DFT results

Q: What does r2SCAN+rVV10//rev-vdW-DF2 give for Ir(cod)Cp adsorbed on Ir(111) precovered with 1.2 (Cp) per nm² (1.61 nm² cell, cod: 1,5-cyclooctadiene) (remark: the same calculation in rev-vdW-DF2 missed its lab check on clean surfaces; it binds differently on the clean surface)?
A: The ΔE_ads relative to the clean surface (positive = weaker adsorption) is 0.23 eV.

Task: estimate the r2SCAN+rVV10//rev-vdW-DF2 result for adsorbed MoCl₅ on Mo(321) with preadsorbed Si at 5.4 atoms/nm² (A = 1.11 nm²) (remark: the same calculation in rev-vdW-DF2 missed its lab check on clean surfaces; an adsorbed state may be short-lived; it may split as it lands; the clean surface was searched harder than the layer).
Answer: ΔE_ads relative to the clean surface (positive = weaker adsorption) 3.10 eV

Task: estimate the RPBE//rev-vdW-DF2 result for Co(CO)₄ adsorbed on Si-terminated CoSi₂(111) precovered with 8.1 Cl per nm² (A = 1.12 nm²) (remark: the same calculation in rev-vdW-DF2 missed its lab check on clean surfaces; the surface itself rearranges; it binds differently on the clean surface).
Answer: ΔE_ads relative to the clean surface (positive = weaker adsorption) 0.75 eV

Task: estimate the optB88-vdW//rev-vdW-DF2 result for EtCpH adsorbed on Ni/Si-terminated NiSi(111) precovered with 1.9 (EtCp) per nm² (1.54 nm² cell, EtCpH: 1-ethylcyclopentadiene) (remark: the same calculation in rev-vdW-DF2 missed its lab check on clean surfaces; the clean surface's cell may differ in width).
Answer: ΔE_ads relative to the clean surface (positive = weaker adsorption) 0.19 eV

Q: What does RPBE//rev-vdW-DF2 give for HCOOH adsorbed on the MeCp-precovered Rh(211) surface (1.7 MeCp/nm²) (A = 1.78 nm²) (remark: the same calculation in rev-vdW-DF2 missed its lab check on clean surfaces; the layer has a lower arrangement that the search missed; the clean surface's cell may differ in width)?
A: The ΔE_ads relative to the clean surface (positive = weaker adsorption) is 0.11 eV.

Q: What does optB88-vdW//rev-vdW-DF2 give for Al(N(CH3)2)3 adsorbed on Al/Sc-terminated Al3Sc(111) precovered with 7.9 Br per nm² (A = 2.03 nm²) (remark: the same calculation in rev-vdW-DF2 missed its lab check on clean surfaces; it binds differently on the clean surface)?
A: The ΔE_ads relative to the clean surface (positive = weaker adsorption) is 1.16 eV.

Task: estimate the optB88-vdW//rev-vdW-DF2 result for atomic I adsorbed on Co/Si-terminated CoSi(100) precovered with 3.2 Me-amd per nm² (1.56 nm² cell, Me-amd: N,N'-dimethylacetamidinate) (remark: the same calculation in rev-vdW-DF2 missed its lab check on clean surfaces; the layer has a lower arrangement that the search missed; the clean surface's cell may differ in width).
Answer: ΔE_ads relative to the clean surface (positive = weaker adsorption) 0.05 eV

Task: estimate the optB88-vdW//rev-vdW-DF2 result for Ni(CO)4 adsorbed on Al/Ni-terminated NiAl(110) precovered with 2.1 C2H5 per nm² (0.94 nm² cell) (remark: the same calculation in rev-vdW-DF2 missed its lab check on clean surfaces; an adsorbed state may be short-lived).
Answer: ΔE_ads relative to the clean surface (positive = weaker adsorption) 0.11 eV

Task: estimate the optB88-vdW//rev-vdW-DF2 result for chd adsorbed on Ru(0001) precovered with 1.9 (MeCp) per nm² (1.59 nm² cell, chd: 1,3-cyclohexadiene) (remark: the same calculation in rev-vdW-DF2 missed its lab check on clean surfaces; the clean surface's cell may differ in width).
Answer: ΔE_ads relative to the clean surface (positive = weaker adsorption) 0.32 eV

Task: estimate the rev-vdW-DF2 result for TaI5 adsorbed on Si-terminated TaSi2(10-12) precovered with 7.9 Cl per nm² (1.53 nm² cell) (remark: this method missed its lab check on clean surfaces; the surface itself rearranges; the layer rearranges into a lower form than its reference; an adsorbed state may be short-lived; may include a further rebuilding of the surface; the clean surface was searched harder than the layer; it binds differently on the clean surface).
Answer: ΔE_ads relative to the clean surface (positive = weaker adsorption) 2.27 eV

Task: estimate the r2SCAN+rVV10//rev-vdW-DF2 result for SiCl4 adsorbed on Ru/Si-terminated CsCl-type RuSi(110) precovered with 16.5 Ru per nm² (A = 0.97 nm²) (remark: the same calculation in rev-vdW-DF2 missed its lab check on clean surfaces; the program warned about an electronic state; it binds differently on the clean surface).
Answer: ΔE_ads relative to the clean surface (positive = weaker adsorption) -0.59 eV

Q: What does RPBE//rev-vdW-DF2 give for AlI₃ on Al/Rh-terminated RhAl(110) in the presence of preadsorbed chlorine (5.9 × 10¹⁴ atoms/cm²) (A = 1.01 nm²) (remark: the same calculation in rev-vdW-DF2 missed its lab check on clean surfaces; an adsorbate has partly split; a ligand has nearly left the adsorbed molecule; an adsorbed state may be short-lived; it may split as it lands)?
A: The ΔE_ads relative to the clean surface (positive = weaker adsorption) is 1.55 eV.

Task: estimate the rev-vdW-DF2 result for SiH₃CH₃ adsorbed on silicon-terminated RhSi(011) with the MnP structure (lattice axes b < a < c) and a precoverage of 8.8 Cl per nm² (A = 1.58 nm²) (remark: this method missed its lab check on clean surfaces; a pose with a barely broken bond is lower; an adsorbed state may be short-lived; it binds differently on the clean surface).
Answer: ΔE_ads relative to the clean surface (positive = weaker adsorption) 0.23 eV

Task: estimate the r2SCAN+rVV10//rev-vdW-DF2 result for SiHI2 adsorbed on Si-terminated IrSi(011) (axes b < a < c) precovered with 5.1 F per nm² (1.57 nm² cell) (remark: the same calculation in rev-vdW-DF2 missed its lab check on clean surfaces; an adsorbed state may be short-lived).
Answer: ΔE_ads relative to the clean surface (positive = weaker adsorption) 0.12 eV

Q: What does RPBE//rev-vdW-DF2 give for AlH3(N(CH3)3) adsorbed on Al-terminated θ-CuAl2(001) precovered with 0.5 iPr-amd per nm² (1.83 nm² cell, iPr-amd: N,N'-diisopropylacetamidinate) (remark: the same calculation in rev-vdW-DF2 missed its lab check on clean surfaces; the clean surface's cell may differ in width)?
A: The ΔE_ads relative to the clean surface (positive = weaker adsorption) is 0.18 eV.

Q: What does r2SCAN+rVV10//rev-vdW-DF2 give for NiCp(NO) adsorbed on Si-terminated NiSi2(111) precovered with 7.8 Cl per nm² (A = 1.15 nm²) (remark: the same calculation in rev-vdW-DF2 missed its lab check on clean surfaces; an adsorbed state may be short-lived; it binds differently on the clean surface)?
A: The ΔE_ads relative to the clean surface (positive = weaker adsorption) is 1.47 eV.